Computed values

Calculations on Ru(CO)5 adsorbed on Ru(0001) precovered with 5.0 O per nm² (1.59 nm² cell) with rev-vdW-DF2 (remark: this method missed its lab check on clean surfaces; a ligand is bound by another atom than usual; an adsorbed state may be short-lived; it may split as it lands) yield a change in adsorption energy relative to the clean surface (positive = weaker binding) of 0.88 eV. With optB88-vdW//rev-vdW-DF2, we obtain for MoF6/Si-terminated Mo3Si(110) with an Mo precoverage of 17.7 nm⁻² (lateral cell area: 1.35 nm²) (remark: the same calculation in rev-vdW-DF2 missed its lab check on clean surfaces; it may split as it lands; it binds differently on the clean surface) a change in adsorption energy relative to the clean surface (positive = weaker binding) of -3.46 eV.